DFT results

formula	symmetry	functional	remark	net spin moment [μB/atom]
ScPt2Pb	P63/mmc	DFT-r2SCAN	-	0.0
tetragonal Zr5SnTe2	I4/mcm, no. 140	r2SCAN+rVV10	-	0.0
rhombohedral Zr2Ta3C4O	R-3m, no. 166	DFT-r2SCAN	-	0.0
NiPd3O4	Pmna	r2SCAN+U	-	0.0
Tl4WO5	I4	r2SCAN+rVV10	-	0.0
tetragonal V3AlH	P42/mnm, no. 136	DFT-r2SCAN	-	0.0
orthorhombic Cu2TiTe3	Pmmn, no. 59	r2SCANh	-	0.0
NbBSe	P-3m1	DFT-r2SCAN	-	0.0
cubic FeCo2Ni	Fm-3m, no. 225	DFT-r2SCAN	-	1.8
orthorhombic YTa2NbO6	Ama2, no. 40	DFT-r2SCAN	-	0.0
trigonal Be12BC5	P-3m1, no. 164	DFT-r2SCAN	-	0.0
rhombohedral In2S3	R-3m, no. 166	DFT-r2SCAN	-	0.0
triclinic (OF2)(SF6)	P1, no. 1	HSE06+D3	-	0.0
orthorhombic Na2PdS2	Cmc21, no. 36	DFT-PBEsol	-	0.0
half-Heusler ZrRhBi	-	DFT-r2SCAN	-	0.0
BaCo(SO4)2	R-3	DFT-HSE06	the magnetic order is undecided	0.2